When Sc₄ZrCu₅ (101) in P4/mmm, tetragonal (12.6 Å slab) is calculated with DFT (PBEsol), the γ_surf is 1.83 J/m².
When Zr₂Se (11-20) in P6₃/mmc, hexagonal (5.2 Å slab) is calculated with DFT (PBEsol), the γ_surf is 1.57 J/m².
We ran r2SCAN+SOC on La₂AsTe (10-10) in R-3m, rhombohedral (11.4 Å slab) (remark: doubtful: it includes the strain energy of another functional's geometry) and found that its γ_surf is 1.15 J/m².
We ran MACE-MPA-0 (machine-learned potential) on Ni₂Si (111) in Fm-3m, cubic (12.1 Å slab) and found that its γ_surf is 1.42 J/m².
When BaZn₂Sb₂ (10-11) in P-3m1, trigonal (10.5 Å slab) is calculated with hybrid DFT (HSE06) (remark: doubtful: it includes the strain energy of another functional's geometry), the γ_surf is 0.26 J/m².
We ran DFT (PBEsol) on Rb₂CuCl₂Br₂ (001) in Cmce, orthorhombic (10.7 Å slab) and found that its γ_surf is 0.13 J/m².
We ran DFT (PBEsol) on BaAuSbSe₃ (010) in P2₁/m, monoclinic (6.1 Å slab) and found that its γ_surf is 0.46 J/m².
When SrPd₂Si₂ (100) in I4/mmm, tetragonal (10.7 Å slab) is calculated with BLYP (remark: doubtful: it includes the strain energy of another functional's geometry), the γ_surf is 0.64 J/m².
When the (11-20) surface of BaGaAl in P-6m2 (8.9 Å film) is calculated with hybrid DFT (HSE06) (remark: doubtful: it includes the strain energy of another functional's geometry), the γ_surf is 0.86 J/m².
We ran WC on the (100) surface of Ba2ScO4 in I4/mmm (6.2 Å film) (remark: doubtful: it includes the strain energy of another functional's geometry) and found that its γ_surf is 0.92 J/m².
We ran DFT (r2SCAN) on GaAlBAs₃ (010) in Cm, monoclinic (3.8 Å slab) and found that its γ_surf is 0.60 J/m².
We ran DFT (PBEsol) on Hf₂Ta₂C₃ (001) in C2/m, monoclinic (15.9 Å slab) and found that its γ_surf is 2.68 J/m².
When RuRh₂Pt (100) in I4/mmm, tetragonal (3.8 Å slab) is calculated with HISS+SOC (remark: doubtful: it includes the strain energy of another functional's geometry), the γ_surf is 2.77 J/m².
We ran PET-OMAD-S (machine-learned potential) on Hf₄AuC₂P (11-20) in P-6m2, hexagonal (8.3 Å slab) and found that its γ_surf is 2.28 J/m².
When MgCu₂ (10-10) in P6₃/mmc, hexagonal (8.5 Å slab) is calculated with DFT (PBEsol), the γ_surf is 1.36 J/m².
When Ru₃PtAl₄ (11-20) in R-3m, rhombohedral (4.2 Å slab) is calculated with DFT (PBEsol), the γ_surf is 2.57 J/m².
We ran DFT (r2SCAN) on Nb₈Pd (001) in Fmmm, orthorhombic (13.7 Å slab) and found that its γ_surf is 2.56 J/m².
When IrAl₂ (10-10) in P-62m, hexagonal (6.1 Å slab) is calculated with TM (remark: doubtful: it includes the strain energy of another functional's geometry), the γ_surf is 2.21 J/m².
We ran hybrid DFT (HSE06) on Sc₂Te (100) in C2/m, monoclinic (15.0 Å slab) (remark: doubtful: it includes the strain energy of another functional's geometry) and found that its γ_surf is 0.59 J/m².
We ran DFT (PBEsol) on B-Ta₂O₅ (001) (13.4 Å slab) and found that its γ_surf is 1.69 J/m².
We ran hybrid DFT (HSE06) on Fe₂Co₂PtNi (10-10) in P-3m1, trigonal (10.5 Å slab) (remark: doubtful: it includes the strain energy of another functional's geometry) and found that its γ_surf is 1.96 J/m².
We ran DFT (r2SCAN) on Ag₃Cu (100) in P4/nmm, tetragonal (5.7 Å slab) and found that its γ_surf is 1.14 J/m².
We ran hybrid DFT (HSE06) on Nb₂CSb (11-20) in R-3m, rhombohedral (8.2 Å slab) (remark: doubtful: it includes the strain energy of another functional's geometry) and found that its γ_surf is 2.06 J/m².
We ran MACE-MPA-0 (machine-learned potential) on ScIn₂N₃ (10-10) in P-3m1, trigonal (8.5 Å slab) and found that its γ_surf is 1.63 J/m².
When AuCuNi₃Sn₂ (010) in Cm, monoclinic (7.8 Å slab) is calculated with hybrid DFT (HSE06) (remark: doubtful: it includes the strain energy of another functional's geometry), the γ_surf is 1.08 J/m².
We ran DFT (PBEsol) on MgHf₃Pt₂ (110) in Pmc2₁, orthorhombic (7.8 Å slab) and found that its γ_surf is 1.98 J/m².
When the (100) surface of Y2Sb in P4/nmm (11.0 Å film) is calculated with DFT-LDA (remark: doubtful: it includes the strain energy of another functional's geometry), the γ_surf is 1.24 J/m².
When W₂Co₃Pt₄ (110) in C2/m, monoclinic (10.3 Å slab) is calculated with PET-OMat-S (machine-learned potential), the γ_surf is 2.57 J/m².
We ran hybrid DFT (HSE06) on V₂Mo₁₃ (001) in P-1, triclinic (12.7 Å slab) (remark: doubtful: it includes the strain energy of another functional's geometry) and found that its γ_surf is 3.61 J/m².
We ran EAM (force field) on Au₂Ag₃ (0001) in R-3m, rhombohedral (11.8 Å slab) and found that its γ_surf is 0.78 J/m².
We ran r2SCAN+SOC on the (010) surface of Pt6Ge3Si in Amm2 (7.0 Å film) (remark: doubtful: it includes the strain energy of another functional's geometry) and found that its γ_surf is 1.20 J/m².
When NbW₃Mo₈ (010) in Cmmm, orthorhombic (4.7 Å slab) is calculated with vdW-DF (remark: doubtful: it includes the strain energy of another functional's geometry), the γ_surf is 3.48 J/m².